Pt₉Ni₂Mg in P4/mmm, No. 123 was studied in DFT (r2SCAN), where its number of electrons in occupied 3d states per Ni atom equals 8.7, its mean energy of the filled nickel 3d states measured from the Fermi level equals -1.92 eV, its number of electrons in occupied 5d states per Pt atom equals 9.0 and its mean energy of the filled platinum 5d states measured from the Fermi level equals -3.55 eV.
Al₂InRh₂NiHf₃ in Amm2, No. 38 was studied in DFT (r2SCAN), where its number of electrons in occupied 5s states per In atom equals 1.1, its mean energy of the filled indium 5s states measured from the Fermi level equals -6.34 eV, its number of electrons in occupied 5p states per In atom equals 2.4, its mean energy of the filled indium 5p states measured from the Fermi level equals -3.05 eV, its number of electrons in occupied 3p states per Al atom equals 2.4 and its mean energy of the filled aluminum 3p states measured from the Fermi level equals -3.09 eV.
WK₂F₇ in C2/c, No. 15 was studied in r²SCAN+U, where its number of electrons in occupied 3p states per K atom equals 6.0, its occupied K 3p band center relative to the valence band maximum equals -12.35 eV, its number of electrons in occupied 5d states per W atom equals 2.9, its occupied W 5d band center relative to the valence band maximum equals -5.65 eV, its number of electrons in occupied 2p states per F atom equals 5.6 and its occupied F 2p band center relative to the valence band maximum equals -4.73 eV.
BiRaBS₄ in C2/m, No. 12 was studied in r²SCAN+rVV10, where its number of electrons in occupied 6s states per Bi atom equals 1.9, its occupied Bi 6s band center relative to the valence band maximum equals -9.79 eV, its number of electrons in occupied 6p states per Bi atom equals 2.2, its number of electrons in occupied 2p states per B atom equals 2.3, its number of electrons in occupied 3p states per S atom equals 4.7 and its occupied S 3p band center relative to the valence band maximum equals -1.93 eV.
Within r²SCAN+rVV10, molybdenum sulfide selenide (MoSeS) in P-3m1, No. 164 is found to have a number of electrons in occupied 4d states per Mo atom of 5.2, an occupied Mo 4d band center relative to the valence band maximum of -3.45 eV, a number of electrons in occupied 4p states per Se atom of 4.2, an occupied Se 4p band center relative to the valence band maximum of -3.85 eV, a number of electrons in occupied 3p states per S atom of 4.3 and an occupied S 3p band center relative to the valence band maximum of -3.87 eV.
Within DFT (r2SCAN), PtPdFe₂ in Cmmm, No. 65 is found to have a number of electrons in occupied 3d states per Fe atom of 6.5, a mean energy of the filled iron 3d states measured from the Fermi level of -3.26 eV, a number of electrons in occupied 4d states per Pd atom of 9.3, a mean energy of the filled palladium 4d states measured from the Fermi level of -3.49 eV, a number of electrons in occupied 5d states per Pt atom of 9.0 and a mean energy of the filled platinum 5d states measured from the Fermi level of -3.83 eV.
Pd₃IrSr₂Ge₄ in P-4m2, No. 115 was studied in DFT (r2SCAN), where its number of electrons in occupied 5d states per Ir atom equals 8.1, its mean energy of the filled iridium 5d states measured from the Fermi level equals -2.97 eV, its number of electrons in occupied 4d states per Pd atom equals 9.3, its mean energy of the filled palladium 4d states measured from the Fermi level equals -3.65 eV, its number of electrons in occupied 4s states per Ge atom equals 1.5 and its mean energy of the filled germanium 4s states measured from the Fermi level equals -8.81 eV.
Within r²SCAN+rVV10, bismuth diselenide (BiSe₂) in C2/m, No. 12 is found to have a number of electrons in occupied 6s states per Bi atom of 1.9, an occupied Bi 6s band center relative to the valence band maximum of -10.29 eV, a number of electrons in occupied 6p states per Bi atom of 2.3, a number of electrons in occupied 4p states per Se atom of 4.4 and an occupied Se 4p band center relative to the valence band maximum of -2.34 eV.
Al₂In₂Sr₃ in Immm, No. 71 was studied in DFT (r2SCAN), where its number of electrons in occupied 5s states per In atom equals 1.4, its mean energy of the filled indium 5s states measured from the Fermi level equals -5.30 eV, its number of electrons in occupied 5p states per In atom equals 2.9, its mean energy of the filled indium 5p states measured from the Fermi level equals -1.28 eV, its number of electrons in occupied 3p states per Al atom equals 2.6 and its mean energy of the filled aluminum 3p states measured from the Fermi level equals -1.89 eV.
Ga₄PdIrSc₂ in Amm2, No. 38 was studied in DFT (r2SCAN), where its number of electrons in occupied 4s states per Ga atom equals 1.1, its mean energy of the filled gallium 4s states measured from the Fermi level equals -6.95 eV, its number of electrons in occupied 4p states per Ga atom equals 2.3 and its mean energy of the filled gallium 4p states measured from the Fermi level equals -3.29 eV.
cesium monosilicide (CsSi) in P-43n, No. 218 was studied in DFT (r2SCAN), where its number of electrons in occupied 5p states per Cs atom equals 5.9, its occupied Cs 5p band center relative to the valence band maximum equals -9.57 eV, its number of electrons in occupied 3p states per Si atom equals 3.1 and its occupied Si 3p band center relative to the valence band maximum equals -1.49 eV.
BiSc₄As₂ in Cmcm, No. 63 was studied in DFT (r2SCAN), where its number of electrons in occupied 3d states per Sc atom equals 1.8, its mean energy of the filled scandium 3d states measured from the Fermi level equals -2.15 eV, its number of electrons in occupied 6s states per Bi atom equals 1.7, its mean energy of the filled bismuth 6s states measured from the Fermi level equals -11.30 eV, its number of electrons in occupied 6p states per Bi atom equals 4.0 and its mean energy of the filled bismuth 6p states measured from the Fermi level equals -2.86 eV.
Within DFT (r2SCAN), Sr₃InB₃O₉ in R-3, No. 148 is found to have a number of electrons in occupied 5s states per In atom of 0.5, an occupied In 5s band center relative to the valence band maximum of -5.64 eV, a number of electrons in occupied 5p states per In atom of 0.8, an occupied In 5p band center relative to the valence band maximum of -4.04 eV, a number of electrons in occupied 2p states per B atom of 1.0 and an occupied B 2p band center relative to the valence band maximum of -4.01 eV.
Within DFT (r2SCAN), Ag10Ge3S11 in P-1 is found to have a number of electrons in occupied 4d states per Ag atom of 9.8, an occupied Ag 4d band center relative to the valence band maximum of -3.39 eV, a number of electrons in occupied 4s states per Ge atom of 1.2, an occupied Ge 4s band center relative to the valence band maximum of -10.54 eV, a number of electrons in occupied 4p states per Ge atom of 2.2 and a number of electrons in occupied 3p states per S atom of 4.7.
Ga₃RhScY₂Ge₂ in Amm2, No. 38 was studied in DFT (r2SCAN), where its number of electrons in occupied 4s states per Ga atom equals 1.1, its mean energy of the filled gallium 4s states measured from the Fermi level equals -7.27 eV, its number of electrons in occupied 4p states per Ga atom equals 2.2, its mean energy of the filled gallium 4p states measured from the Fermi level equals -3.81 eV, its number of electrons in occupied 4s states per Ge atom equals 1.3 and its mean energy of the filled germanium 4s states measured from the Fermi level equals -9.27 eV.
Within r²SCAN+rVV10, K3FeS3 in P21/c is found to have a number of electrons in occupied 3p states per K atom of 6.0, an occupied K 3p band center relative to the valence band maximum of -13.32 eV, a number of electrons in occupied 3d states per Fe atom of 6.3, an occupied Fe 3d band center relative to the valence band maximum of -3.51 eV, a number of electrons in occupied 3p states per S atom of 5.1 and an occupied S 3p band center relative to the valence band maximum of -1.61 eV.